Calculated properties

Compound; Space group; System; Functional; Remark; Result
reaction Ti(N(CH3)2)3(Cp)* → Ti(N(CH3)2)2(Cp)* + N(CH3)2* on N/Ti-terminated TiN(100); -; -; rev-vdW-DF2; this method missed its lab check; activation barrier from the adsorbed reactant 1.17 eV
3C-SiC; F-43m; Mg on Si's site, 3C polytype, charge 0, spin 1, about C3v symmetry; DD-PBE0 on HSE06 geometries; "such values missed their lab check; not corrected for spin contamination"; "zero-field splitting D (spin-spin part only) 1528 MHz; size of the zero-field splitting E (spin-spin part only) 0.00 MHz"
one cobalt adatom on a 1×1 commensurate copper overlayer two atomic layers thick on Rh(111); -; -; transition-state theory on RPBE with PBEsol's prefactor; "not checked against measurements; the added element's arrangement is assumed; the prefactor is assumed, and may be tenfold off"; "rate per path of exchange with a surface atom (25 °C) 2.3 s⁻¹; rate per path of exchange with a surface atom (100 °C) 620 s⁻¹; rate per path of exchange with a surface atom (250 °C) 370000 s⁻¹; rate per path of exchange with a surface atom (400 °C) 1.3e+07 s⁻¹"
silanol-terminated α-quartz SiO2(0001) slab (geminal SiOH: 9.7 nm⁻²); -; "In atom (in C2H6In; bonded to 2 C, and to 2 O of the surface) of the adsorbed product of the step O-H* + InMe3 → O-InMe2* + CH4, coverage 0.70 per nm²"; HSE06 ΔSCF on r2SCAN+rVV10 geometries; "its lab check passed, but had no case like this; its calibration, in a metal, may not carry over; the product may have lower forms"; core-level In 3d5/2 binding energy (from the vacuum level of the adsorbate-free surface, calibrated to one measured line) 450.54 eV
Al2O3/In0.5Ga0.5As(001) stack (As-terminated substrate); -; "added S atom (bonded to 1 As at 2.39 Å, 1 Ga at 2.52 Å and 1 In at 2.54 Å; 1.3 Å into the In0.5Ga0.5As from the interface) at an As dangling bond (backed by one As, one Ga and one In) with S in place of the As (charge 0; 1.3 Å into the In0.5Ga0.5As from the interface) in a stack"; HSE06; "one small model of the interface; the alloy is an ordered stand-in"; intrinsic-atomic-orbital (IAO) charge of S (ground state) -0.27 e
bixbyite In2O3; Ia-3, no. 206; Mg dopant on an In site paired with the F interstitial, charge -1, spin 1/2, on the In site with 6 O at a mean 2.18 Å, about C1 symmetry, nucleus: F with 2 In at 2.13 to 2.16 Å and 1 O at 2.33 Å, part of the defect, 2.33 Å from the atom with the most spin; r2SCAN on HSE06 geometries; "a lower, rearranged state exists; in a test radical the isotropic part was over 25% off the all-electron value"; "isotropic ¹⁹F hyperfine coupling a 115 MHz; axial ¹⁹F hyperfine coupling b (A∥ = a + 2b) 118 MHz"
cubic In2O3 (Ia-3) doped with 1.9×10²¹ cm⁻³ B (6.25% of the In sites); -; periodic array of neutral dopants, site beside 6 O, at the undoped r2SCAN lattice, site symmetry 1, no spin-orbit coupling; r²SCAN; "not checked against measurements; another form is close in energy, and other methods may prefer it"; "theoretical mean energy of the impurity band in the gap (above the valence band edge) 0.19 eV; theoretical bottom of the impurity band in the gap (above the valence band edge) 0.02 eV; theoretical top of the impurity band in the gap (above the valence band edge) 0.33 eV; filling of the impurity band in the gap 100 %; share on B of the impurity band in the gap 0.0 %; share on B's neighbors of the impurity band in the gap 60 %"
HI* → H* + I* on PF3-precovered Ru(0001) (2.9 PF3/nm²); -; 1.02 nm² cell; rev-vdW-DF2; "this method missed its lab check on clean surfaces' barriers; the clean surface's value is doubtful; the saddle is mainly another motion than the bond's breaking"; energy of the transition state less that on the clean surface, both relative to the gas -0.21 eV
amorphous phase of HfAl2O5; -; reaction Al-O + H2 → Al-H + H-O of one molecule with one Al-O bond, at one 1.66 Å bond picked for a low transition state, with the attacked Al bonded to 4 O, and the leaving O to 2 Al at an angle of 139° to the bond; PBE0-D3(BJ) on r2SCAN+rVV10 geometries; "the same calculation in r2SCAN+rVV10 missed its lab check on reaction energies; a learned potential made the glass; other bonds change too; the search is unsure in glasses with a metal; the attacked bond doesn't fully break"; reaction energy (from the free gas and the empty glass, negative if favourable) 0.81 eV
the gas-phase ligand exchange SnCl2 + BBr3 → SnBrCl + BBr2Cl; -; -; ωB97M-V//ωB97X-D3(BJ); -; "Eckart tunneling factor at the highest transition state (100 °C) 1; Eckart tunneling factor at the highest transition state (200 °C) 1; Eckart tunneling factor at the highest transition state (300 °C) 1; Eckart tunneling factor at the highest transition state (400 °C) 1"
Cl dopant at the O site of amorphous In-Zn-O with cation ratio In:Zn = 2:1; -; at an O site originally bonded to Zn at 1.96 Å, Zn at 2.04 Å, In at 2.13 Å, In at 2.20 Å; HISS; "a learned potential made the glass; not checked against measurements; one site in one model"; "reaction energy of filling the O vacancy (negative if favourable) (from ½Cl2, charge 0 when empty and +1 when filled, Fermi level at the conduction band minimum) -2.04 eV; reaction energy of filling the O vacancy (negative if favourable) (from ½Cl2, charge +2 when empty and +1 when filled, Fermi level at the conduction band minimum) -2.08 eV"
gaseous B(allyl)Cl2; -; name: (allyl)dichloroborane; G0W0@ωB97X-D3(BJ)//ωB97X-D3(BJ); -; binding energy of occupied level 13 (counted from the highest, with levels of like energy grouped) 19.1 eV
ZB GaAs; -; Te dopant on an As site paired with a missing Ga atom, charge -2, atom: Te with 3 Ga at 2.63 Å, part of the defect; r2SCAN ΔSCF; "such values missed their lab check, which had only other elements; one k-point can split like atoms by about 0.3 eV"; "core-level Te 3d binding-energy shift (relative to Te on As's site at charge +1) -1.17 eV; initial-state part of the Te 3d shift (relative to Te on As's site at charge +1) -1.20 eV; final-state (screening) part of the Te 3d shift (relative to Te on As's site at charge +1) 0.03 eV"
fluorine at a Σ5 (001) twist grain boundary in face-centered cubic iridium; -; substituting for Ir, 1.35 solute atoms per nm²; r²SCAN; -; "shortest F-Ir distance 2.03 Å; Bader charge of the F solute -0.66 e; expansion normal to the boundary, relative to the clean one -0.03 Å"
a-In–Ga–Zn–O with cation ratio In:Ga:Zn = 1:1:2; -; "O atom (bonded to 2 In, 1 Ga and 1 Zn; 2.96 Å from the defect) at an O vacancy holding two H (charge 0; as two H on metals; the missing O was bonded to 1 In, 1 Ga and 2 Zn; nearest metals In at 2.1 Å, Zn at 2.1 Å, Zn at 2.1 Å, Ga at 2.5 Å and Zn at 3.4 Å)"; HSE06 on r2SCAN geometries; "such values missed their lab check; a learned potential made the glass; the sign means little, as η is near 1"; quadrupole coupling C_Q of ¹⁷O 2.45 MHz
baddeleyite (ZrO2); -; Cl dopant on an O site paired with a Nb dopant on a Zr site, charge 0, spin 1, on the O site with 3 Zr at a mean 2.09 Å, about C1 symmetry; PBEsol on HSE06 geometries; -; "net spin on all the Cl atoms 0.06 electrons; net spin on all the Nb atoms 1.23 electrons; net spin on all the O atoms 0.45 electrons; net spin on all the Zr atoms 0.26 electrons"